Simulation summary

DFT-r2SCAN run on KPb2BiSe4 (space group R-3m, #166) finished: formation energy per atom = -0.79 eV per atom
r2SCAN+rVV10 run on BaIn2Se4 (space group Pnma, #62) finished: crystallographic density D_x = 6.06 g cm⁻³, energy relative to the most stable decomposition products = 41 meV per atom, cohesive energy per atom = 3.83 eV per atom
DFT-HSE06 run on Na2Ga2SiSe6 (space group I4/mcm, #140) finished: calculated bandgap energy = 2.64 eV
the study of adsorption in HSE06 (starting from r2SCAN+rVV10's structures) run on Ga7Se10(10-10) slab (space group R32, #155), slab: large finished: adsorption energy E_ads of CO calculated with the HSE06 hybrid functional = -0.47 eV
DFT-r2SCAN run on NiPt2Be3 (space group P-3m1, #164) finished: formation energy per atom = -0.68 eV per atom
r2SCAN+rVV10 run on OsIr2 (space group Immm) finished: magnetization M = 0.00 μ_B/atom
the study of adsorption in HSE06 (starting from r2SCAN's structures) run on NaCuTe(0001) slab (space group P63/mmc, #194) finished: adsorption energy E_ads of CO calculated with the HSE06 hybrid functional = -0.36 eV
DFT-HSE06 run on WMoTeSe3 (space group P3m1, #156) finished: calculated bandgap energy = 1.19 eV